compound; functional; remark; result
Al in Ag at 350 °C and +0.7 GPa; VASP (PBE); positive pressure is hydrostatic tension; "Eb(solute–vacancy) 0.0100 eV; impurity relaxation volume -3.35 Å3; hopping attempt frequency 2.35 THz; log base 10 of the solute diffusivity in square centimeters per second -12.32"
indium in copper at +1.5 GPa and 430 °C; VASP (PBE); positive pressure is hydrostatic tension; "Eb(solute–vacancy) 0.279 eV; barrier for the solute jump into a neighboring vacancy 0.320 eV; activation energy for solute diffusion 1.52 eV; log base 10 of the solute diffusivity in square centimeters per second -12.86"
Sn in Cu at 330 °C and −1.5 GPa; our DFT code (LDA); positive pressure is hydrostatic tension; "Eb(solute–vacancy) 0.465 eV; impurity relaxation volume 10.2 Å3; activation energy for solute diffusion 1.86 eV; log base 10 of the solute diffusivity in square centimeters per second -17.58"
cadmium in copper at −0.8 GPa and 490 °C; our DFT code (LDA); positive pressure is hydrostatic tension; "Eb(solute–vacancy) 0.255 eV; barrier for the solute jump into a neighboring vacancy 0.495 eV; impurity relaxation volume 8.04 Å3; log base 10 of the solute diffusivity in square centimeters per second -15.29"
Nb in Cu at 560 °C and −0.8 GPa; VASP (PBE); positive pressure is hydrostatic tension; "Eb(solute–vacancy) 0.125 eV; impurity relaxation volume 9.27 Å3; hopping attempt frequency 5.13 THz; log base 10 of the solute diffusivity in square centimeters per second -12.47"
indium in silver at +0.7 GPa and 425 °C; GGA-PBEsol; positive pressure is hydrostatic tension; "Eb(solute–vacancy) 0.0979 eV; barrier for the solute jump into a neighboring vacancy 0.472 eV; hopping attempt frequency 1.95 THz"
tantalum in copper at −0.8 GPa and 550 °C; our DFT code (LDA); positive pressure is hydrostatic tension; "Eb(solute–vacancy) 0.162 eV; impurity relaxation volume 8.17 Å3; hopping attempt frequency 4.21 THz; log base 10 of the solute diffusivity in square centimeters per second -14.49"
Sb in Ag at 240 °C; VASP (PBE); -; "Eb(solute–vacancy) 0.260 eV; barrier for the solute jump into a neighboring vacancy 0.458 eV; impurity relaxation volume 7.69 Å3; log base 10 of the solute diffusivity in square centimeters per second -14.05"